We ran r²SCAN on the PbPd2Sm(10-10) surface (P6_3/mmc) and found that its work function is 3.87 eV. When the (0001) surface of Sr3NiCu2 (P-3m1) is calculated with r²SCAN, the work function is 2.79 eV. When the (102) surface of Ti$_{2}$TcFe intermetallic (P4/mmm) is calculated with r²SCAN, the work function is 4.51 eV. We ran r²SCAN on the (01$\bar{1}$1) surface of CsSc$_{4}$SnO$_{2}$Te$_{2}$ (P$\bar{3}$m1) and found that its work function is 2.92 eV. When the (112) surface of NiPt$_{5}$GaAl intermetallic (P4/mmm) is calculated with r²SCAN, the work function is 5.04 eV. We ran r²SCAN on the (211) surface of Ca$_{3}$Pt$_{2}$ intermetallic (P4/mbm) and found that its work function is 3.00 eV. When the (110) surface of Ni$_{3}$Zn intermetallic (Pm$\bar{3}$m) is calculated with r²SCAN, the work function is 4.39 eV. We ran r²SCAN on the (10$\bar{1}$4) surface of calcium gallium antimonide CaGa$_{2}$Sb$_{2}$ (R$\bar{3}$m) and found that its work function is 3.66 eV. When the (0001) surface of yttrium silicide Y$_{4}$Si$_{9}$ (P$\bar{6}$) is calculated with r²SCAN+rVV10, the work function is 4.63 eV. We ran r²SCAN on the (001) surface of CrB-type HfAl (Cmcm) and found that its work function is 3.94 eV. We ran r²SCAN on the (031) surface of niobium vanadium carbide NbV$_{3}$C$_{2}$ (Imma) and found that its work function is 4.16 eV. When the (100) surface of silver lead ruthenium oxide AgPbRu$_{2}$O$_{7}$ (Imma) is calculated with r²SCAN, the work function is 5.45 eV. We ran r²SCAN on the (111) surface of strontium gallium germanide Sr$_{2}$Ga$_{3}$Ge (Fmmm) and found that its work function is 3.50 eV. We ran r²SCAN on the (11-24) surface of MnIrGa (P63/mmc) and found that its work function is 4.44 eV. We ran r²SCAN on the (100) surface of NdNiGe3 (I4mm) (no spin) and found that its work function is 3.97 eV. We ran r²SCAN on the (110) surface of full-Heusler Fe$_{2}$MnSi and found that its work function is 4.71 eV. When the (102) surface of Cu$_{5}$O$_{4}$Cl (P2$_{1}$/m) is calculated with r²SCAN+U+rVV10, the work function is 6.15 eV. We ran r²SCAN on the (10$\bar{1}$0) surface of zirconium zinc antimonide Zr$_{6}$ZnSb$_{2}$ (P$\bar{6}$2m) and found that its work function is 3.69 eV. We ran r²SCAN on the (211) surface of TaW$_{3}$ intermetallic (Fm$\bar{3}$m) and found that its work function is 4.18 eV. When the (001) surface of W2OsGa (P4/nmm) is calculated with r²SCAN, the work function is 3.45 eV. We ran r²SCAN on the (016) surface of IrPt$_{3}$Pb$_{4}$ intermetallic (P2$_{1}$/m) and found that its work function is 4.18 eV. We ran r²SCAN on the (101) surface of HfGa intermetallic (Cmcm) and found that its work function is 4.67 eV. We ran r²SCAN on the (001) surface of Sc$_{3}$TeS (P2$_{1}$/m) and found that its work function is 2.68 eV. We ran r²SCAN on the (001) surface of nickel nitride Ni$_{8}$N (Pmma) and found that its work function is 4.97 eV.